1. wurtzite GaN (P6_3mc), (S_{N}–Vac_{Ga}) defect complex, charge -1, spin 1/2, about C1 symmetry, nucleus: N with 3 Ga at 1.93 to 1.94 Å, with the most spin: HSE06 principal ¹⁴N hyperfine value (smallest in size) -0.81 MHz, principal ¹⁴N hyperfine value (middle in size) -0.89 MHz, principal ¹⁴N hyperfine value (largest in size) 117 MHz, core-polarization part of the isotropic ¹⁴N hyperfine coupling -39.9 MHz
2. wurtzite AlN (P6_3mc), (Ge_{Al}–Hf_{Al}) defect complex, charge +1, spin 1/2, about C1 symmetry, nucleus: N with 2 Al at 1.87 to 1.88 Å, 1 Ge at 1.94 Å and 1 Hf at 2.05 Å, 1.94 Å from the atom with the most spin: HSE06 (remark: this charge is never the stable one) principal ¹⁴N hyperfine value (smallest in size) 29.6 MHz, principal ¹⁴N hyperfine value (middle in size) 30.0 MHz, principal ¹⁴N hyperfine value (largest in size) 46.1 MHz, core-polarization part of the isotropic ¹⁴N hyperfine coupling -4.75 MHz
3. BN (F-43m), Cu on B's site, charge -1, spin 1/2, about Cs symmetry, nucleus: N with 3 B at 1.49 to 1.51 Å and 1 Cu at 1.81 Å, 1.81 Å from the atom with the most spin, mean of 2 alike: HSE06 principal ¹⁴N hyperfine value (smallest in size) 1.27 MHz, principal ¹⁴N hyperfine value (middle in size) 1.41 MHz, principal ¹⁴N hyperfine value (largest in size) 15.8 MHz, core-polarization part of the isotropic ¹⁴N hyperfine coupling -4.25 MHz